Formula, Symmetry, System, Method, Remark, Result, experiment
Mg4IrCu, I422, at 2.5 GPa, vdW-DF-cx, -, lowest zone-center optical phonon frequency (negative if imaginary) 108.0 cm^-1, -
tetragonal W-Pd compound WPd3, I4/mmm, -, r2SCAN, -, V/N 14.8 A^3/atom, -
monoclinic cesium iodide CsI2, C2/m, -, LDA, -, V/N 47.4 A^3/atom, -
trigonal B2F2O3Pb, P31m, -, LDA, -, V/N 9.8 A^3/atom, -
cubic strontium lutetium oxide SrLu2O4, Fd-3m, -, PBEsol, without LO-TO splitting, highest-frequency Γ mode without LO–TO splitting 580 cm^-1, -
rhombohedral Zr-Mo-Al compound Zr2Mo3Al, R-3m, -, HSE06, doubtful: it includes the strain energy of another functional's geometry, formation energy -0.23 eV atom⁻¹, -
stannite Cu2Se4SnZn, -, -, HSE06, -, computed bandgap 0.62 eV, Cu2Se4SnZn (I-4): band gap = 1.0 eV (direct)
tetragonal lead niobium oxide Pb2NbO4, I4/mmm, -, MACE-MPA-0 (machine-learned potential), -, lowest zone-center optical phonon frequency (negative if imaginary) -111.0 cm^-1, -
gamma-InSe, R3m, -1% biaxial strain in the (0001) plane, rev-vdW-DF2, -, computed bandgap 0.33 eV, "unstrained InSe (γ, R3m): band gap = 1.25 eV (single crystal, 298 K, PL peak energy, exfoliated multilayer flake about 20 nm thick, photoluminescence)"
trigonal copper rhodium germanide Cu3Rh4Ge2, P-3m1, -, LDA, -, DOS within ~0.2 eV of E_F 0.702 states/eV per atom, -
triclinic Li2MgSSe3Sn, P1, -, optB88-vdW, -, formation energy -1.10 eV atom⁻¹, -
CaGeO3, Cmcm, on the lattice of CaSnO3, LMBJ, -, computed minimum direct band gap 3.260 eV, -